First-principles data

We ran r2SCAN on Hf8Co4Cu3Rh in I4/mmm and found that its D_calc is 12.46 g/cm3, its mean nearest-neighbor separation is 2.752 Å, its length of lattice vector a is 6.388 Å, its cell length c is 12.78 Å, its avg. distance from Rh to its 14 NNs is 2.967 Å and its avg. distance from Cu to its 14 NNs is 2.960 Å. When Mg3SeTe2 (010) in Cc, monoclinic (13.3 Å slab) is calculated with PBEsol, the electron affinity is 3.47 eV. We ran PET-OMAD-S (machine-learned potential) on C4Cu4N4S3Se in Cm, monoclinic and found that its polycrystalline shear wave velocity is 2.298 km s⁻¹ and its Debye temperature from elastic constants is 298.1 K. We ran r²SCAN+D3(BJ)-ATM on C6MoNb2Ta9 in P3m1, trigonal (pair arrangement: intermediate) and found that its DOS within ~0.4 eV of EF is 0.300 states/eV per atom. We ran LDA+SOC on the (110) surface of Mn2FeGe in F-43m (4.0 Å film) and found that its total magnetic moment per atom is 2.03 μB per atom. We ran PBEsol on PbCl2-type europium(II) chloride (010) (4.4 Å slab) and found that its valence band maximum below the vacuum level is 3.58 eV. We ran r2SCAN on In3Ga3PSb5 in Pmm2 and found that its DOS within ~0.4 eV of EF is 0.039 states/eV per atom. When Al4Ga3Hf3Tl2 in F222, orthorhombic is calculated with LDA, the calculated electronic band gap is 0.00 eV. We ran PET-OMat-S (machine-learned potential) on the (001) surface of RuCoAl in Cmcm (8.5 Å film) and found that its specific surface energy is 1.75 J/m². When IrSiTe (010) in P21/c, monoclinic (12.5 Å slab) is calculated with r2SCAN, the valence band maximum below the vacuum level is 5.11 eV. We ran HSE06@PBE on a sheet of orthorhombic antimony selenide in Pnma, orthorhombic (1 ML) and found that its electron affinity is 4.21 eV. Experiment gives Sb2Se3 (Pnma) an electron affinity of 4.15 eV. When Cu4Rh3 in I4/mmm, tetragonal is calculated with SG4, the DOS within ~0.4 eV of EF is 1.011 states/eV per atom. We ran BLYP+D3 on antimony incorporated on the bismuth sublattice in cesium silver bismuth bromide double perovskite (on 1 of 4 sublattice sites) (remark: doubtful: it includes the strain energy of another functional's geometry) and found that its substitution energy E_sub is 0.47 eV. When C3HfZr2 in I4/mmm, tetragonal is calculated with HSE06, the DOS within ~0.4 eV of EF is 0.102 states/eV per atom. When a neutral missing arsenic atom (3-fold site) in As4Cu4Sr3 in P-3m1, trigonal (33-atom simulation cell) is calculated with r2SCAN, the DOS within ~0.4 eV of EF is 0.368 states/eV per atom. When Ag2HgS2Se2Sn in C2, monoclinic is calculated with PBEsol, the calculated energy gap between occupied and unoccupied states is 0.018 eV. When a neutral C interstitial in Sc2TeSe in P-6m2 (48-atom cell, from the pure elements) is calculated with r2SCAN, the E_f is 1.73 eV. We ran PET-MAD-S 1.6 (machine-learned potential) on Mo8Nb2W (001) in C2/m, monoclinic (20.4 Å slab) and found that its specific surface energy is 3.09 J/m². We ran SevenNet-0 (machine-learned potential) on lutetium incorporated on the scandium sublattice in Al3Sc4Ti in P4/mmm, tetragonal (on 1 of 16 sublattice sites) (remark: doubtful: it relaxed to a cell whose proportions differ from the given one's by over 8%) and found that its substitution energy E_sub is 0.05 eV. We ran HSE06 on Co2GeRuSi2 (110) in P4mm, tetragonal (6.1 Å slab) (remark: doubtful: it includes the strain energy of another functional's geometry) and found that its specific surface energy is 1.28 J/m². We ran N12 on silicon incorporated on the germanium sublattice in BFe6Ge2 in P-62m, hexagonal (on 1 of 6 sublattice sites) and found that its DOS within ~0.4 eV of EF is 0.782 states/eV per atom, its spin polarisation of the electronic states near the Fermi level is -48.55 %, its total magnetic moment per cell is 36.46 μ_B and its maximum local spin moment is 2.172 μ_B. We ran HSE06 on the (100) surface of WPtNi2 in I-4m2 (3.6 Å film) and found that its DOS within ~0.2 eV of EF is 0.449 states/eV per atom. We ran PBEsol on a neutral missing titanium atom in CoMoTiV in F-43m, cubic (32-site supercell, all Δμ = 0 relative to the elemental phases) and found that its E_f is 3.46 eV. We ran AM05 on CdHK2Sb in P21/m, monoclinic and found that its me* is 0.27 m0. We ran PET-MAD-S 1.6 (machine-learned potential) on Ta3W4 in I4/mmm, tetragonal (remark: without LO-TO splitting) and found that its top zone-centre optical mode is 181 cm-1. We ran r2SCAN on La2Sb in P4/nmm and found that its length of lattice vector a is 4.684 Å, its cell length c is 9.158 Å, its D_calc is 6.603 g/cm3, its mean nearest-neighbor separation is 3.321 Å and its shortest interatomic contact is 3.312 Å. In the lab, La2Sb (I4/mmm) shows a density of 6.87 g/cm³ (298 K, X-ray density). We ran LDA on a sheet of zirconium trisulfide in P21/m, monoclinic (1 ML) and found that its electron affinity is 5.13 eV. We ran SevenNet-l3i5 (machine-learned potential) on C6Co2NP5Sr6 in Pm, monoclinic and found that its E_mix (ref. Sr3CoC3N3 and Sr3CoC3P3, both P63/m) is 8.408 meV per atom. When Pd5Rh (101) in P4/mmm, tetragonal (8.0 Å slab) is calculated with HSE06, the calculated electronic band gap is 0.00 eV. We ran HSE06 on F2NaO2V in P21, monoclinic and found that its calculated widest gap in the density of states around EF is 4.071 eV and its calculated energy gap between occupied and unoccupied states is 4.071 eV. When Al2O3S3Si2 in P1, triclinic is calculated with PBEsol (remark: doubtful), the me* is 0.55 m0. We ran HSE06 on mercury incorporated on the cadmium sublattice in Ag2CdGeS4 in Pmn21, orthorhombic (on 1 of 4 sublattice sites) and found that its length of lattice vector a is 7.833 Å, its b lattice parameter is 7.138 Å, its cell length c is 6.666 Å, its average bond length at the dopant site (4 nearest neighbors) is 2.578 Å and its change in cell volume per atom is 0.083 %.